Calculated properties

Formula	Space group	Functional	Calculated energy gap [eV]
HfZrO4	P-4m2	GW (G₀W₀@PBE)	5.90